Calculated properties

Within HSE06, ZnHg3Se4 (space group Cm) (remark: doubtful: it includes the strain energy of another functional's geometry) is found to have a ΔE_mix vs. P63mc ZnSe and P63mc HgSe of 16.98 meV per atom.